Simulation summary

crystal & case & functional & remark & result \\
\hline
amorphous ternary oxide containing gallium and zinc in a mole ratio of 1 to 5 & Zn atom (bonded to 3 O; to 4 O without the defect; 2.44 Å from the defect) at an O vacancy (charge 0; the missing O was bonded to 1 Ga and 3 Zn; nearest metals Zn at 1.6 Å, Ga at 1.6 Å, Zn at 2.4 Å, Zn at 2.4 Å and Ga at 3.2 Å) & LAK on r2SCAN geometries & such values missed their lab check; a learned potential made the glass & nuclear quadrupole coupling constant C_Q of ⁶⁷Zn 47.2 MHz \\
amorphous ternary oxide containing indium and zinc in a mole ratio of 1 to 3 & Zn atom (bonded to 4 O; 3.51 Å from the defect) at an O vacancy holding one H (charge -1; as H on metal; the missing O was bonded to 1 In and 3 Zn; nearest metals Zn at 1.9 Å, Zn at 2.1 Å, Zn at 2.1 Å, In at 2.2 Å and Zn at 3.1 Å) & LAK on r2SCAN geometries & such values missed their lab check; a learned potential made the glass; it may ionize in a larger cell; metals trap two of the electrons, and in HSE06 such forms are almost never as stable as charge +1 & nuclear quadrupole coupling constant C_Q of ⁶⁷Zn 18.4 MHz \\
amorphous In-Ga-Zn-O (In:Ga:Zn = 1:4:1) & Zn atom (bonded to 4 O at 1.92 to 2.04 Å), pristine, quenched model 6 & r2SCAN & such values missed their lab check; a learned potential made the glass & nuclear quadrupole coupling constant C_Q of ⁶⁷Zn -21.9 MHz; electric-field-gradient (EFG) asymmetry η 0.78 \\
amorphous In-Ga-Zn-O (In:Ga:Zn = 1:3:6) & Zn atom (bonded to 4 O at 1.93 to 2.01 Å), pristine, quenched model 5 & r2SCAN & such values missed their lab check; a learned potential made the glass & nuclear quadrupole coupling constant C_Q of ⁶⁷Zn 13.1 MHz; electric-field-gradient (EFG) asymmetry η 0.27 \\
amorphous In-Ga-Zn-O (In:Ga:Zn = 2:1:3) & Zn atom (bonded to 4 O; 3.87 Å from the defect) at an O vacancy (charge 0; the missing O was bonded to 1 In, 1 Ga and 2 Zn; nearest metals Zn at 1.6 Å, Zn at 1.6 Å, In at 2.0 Å, Ga at 2.3 Å and Zn at 3.3 Å) & LAK on r2SCAN geometries & such values missed their lab check; a learned potential made the glass & nuclear quadrupole coupling constant C_Q of ⁶⁷Zn -29.1 MHz \\
amorphous In-Ga-Zn-O (In:Ga:Zn = 1:1:4) & Zn atom (bonded to 4 O; 3.81 Å from the defect) at an O vacancy holding two H (charge +2; as one H on metal and a hydroxyl; the missing O was bonded to 1 In, 1 Ga and 2 Zn; nearest metals Ga at 1.9 Å, Zn at 2.0 Å, In at 2.6 Å, Ga at 3.3 Å and Zn at 3.5 Å) & LAK on r2SCAN geometries & such values missed their lab check; a learned potential made the glass; the structure isn't a minimum in HSE06 & nuclear quadrupole coupling constant C_Q of ⁶⁷Zn -25.0 MHz \\
a-InGaZnO$_4$ obtained at a quenching rate of 3 K ps⁻¹ & Zn atom (bonded to 4 O at 1.93 to 2.01 Å), pristine, quenched model 6 & r2SCAN & such values missed their lab check; a learned potential made the glass & nuclear quadrupole coupling constant C_Q of ⁶⁷Zn 12.7 MHz; electric-field-gradient (EFG) asymmetry η 0.57 \\
amorphous In-Ga-Zn oxide (In:Ga:Zn = 1:3:2) & Zn atom (neighbours O at 1.93, 1.94 and 2.13 Å; H at 1.68 Å; nearest metal Ga at 2.98 Å; 1.68 Å from the defect) at an O vacancy holding one H (charge +1; as H on metal; the missing O was bonded to 2 In, 1 Ga and 1 Zn; nearest metals In at 2.0 Å, Zn at 2.1 Å, In at 2.4 Å, Ga at 3.0 Å and Ga at 3.3 Å) & r2SCAN & such values missed their lab check; a learned potential made the glass & nuclear quadrupole coupling constant C_Q of ⁶⁷Zn 23.0 MHz; electric-field-gradient (EFG) asymmetry η 0.47 \\
amorphous In-Ga-Zn oxide (In:Ga:Zn = 2:3:1) & Zn atom (bonded to 4 O; 3.74 Å from the defect) at an O vacancy with one H 2.5 Å away (charge -1; as H on metal; the missing O was bonded to 2 Ga and 1 Zn; the metals nearest to the vacant site are Ga at 1.4 Å, Zn at 1.6 Å, Ga at 2.9 Å, Ga at 3.4 Å and Zn at 3.4 Å) & r2SCAN & such values missed their lab check; a learned potential made the glass; metals trap two of the electrons, and in HSE06 such forms are almost never as stable as charge +1 & nuclear quadrupole coupling constant C_Q of ⁶⁷Zn 30.7 MHz; electric-field-gradient (EFG) asymmetry η 0.45 \\
amorphous In-Ga-Zn-O (In:Ga:Zn = 1:1:2) & Zn atom (bonded to 4 O; 3.89 Å from the defect) at an O vacancy holding one H (charge -1; as H on metal; the missing O was bonded to 1 Ga and 2 Zn; nearest metals Zn at 1.6 Å, Ga at 1.7 Å, Zn at 2.1 Å, Zn at 3.2 Å and Ga at 3.3 Å) & LAK on r2SCAN geometries & such values missed their lab check; a learned potential made the glass; it may ionize in a larger cell; metals trap two of the electrons, and in HSE06 such forms are almost never as stable as charge +1 & nuclear quadrupole coupling constant C_Q of ⁶⁷Zn 39.0 MHz \\
amorphous ternary oxide containing gallium and zinc in a mole ratio of 1 to 1 & Zn atom (bonded to 4 O; 3.84 Å from the defect) at an O vacancy with one H 2.2 Å away (charge -1; as H on metal; the missing O was bonded to 1 Ga and 3 Zn; the metals nearest to the vacant site are Zn at 1.5 Å, Zn at 1.9 Å, Zn at 2.1 Å, Ga at 2.3 Å and Ga at 3.4 Å) & HSE06 on r2SCAN geometries & such values missed their lab check; a learned potential made the glass; the structure isn't a minimum in HSE06; metals trap two of the electrons & nuclear quadrupole coupling constant C_Q of ⁶⁷Zn 20.6 MHz \\
amorphous ternary oxide containing indium and zinc in a mole ratio of 1 to 2 & Zn atom (bonded to 4 O; 3.21 Å from the defect) at interstitial H (charge -1; as a hydroxyl; nearest metals Zn at 2.5 Å, In at 2.8 Å, Zn at 2.9 Å, Zn at 3.1 Å and In at 3.1 Å) & LAK on r2SCAN geometries & such values missed their lab check; a learned potential made the glass; it may ionize in a larger cell; metals trap two of the electrons, and in HSE06 such forms are almost never as stable as charge +1 & nuclear quadrupole coupling constant C_Q of ⁶⁷Zn -24.0 MHz \\